DFT results

At the r²SCAN+rVV10 level, the reaction S-H* + ZnEt2 → S-ZnEt* + C2H6 (first ligand exchange) on zb-ZnS(110) at one H2S per top-layer Zn, with 1/3 of the H2S dissociated into SH and H (periodic surface cell, 1.22 nm²) (remark: the reference surface relaxed to a lower form) shows a H-C distance at the transition state (a bond that the reaction forms) of 1.66 Å, a Zn-S distance at the transition state (a bond that the reaction forms) of 3.10 Å, a S-H distance at the transition state (a bond that the reaction breaks) of 1.55 Å, a Zn-C distance at the transition state (a bond that the reaction breaks) of 2.05 Å and a lower bound on the transition state's imaginary frequency of 542 cm-1.